Ba<sub>4</sub>AgYO<sub>6</sub> [Cmcm], pressure: 20 GPa by HSE06 => calculated direct band gap 2.423 eV
PtTa2S2Se4 [P3m1], on the lattice of HfTa2S2Se4 by r²SCAN+rVV10 => calculated bandgap energy 0.00 eV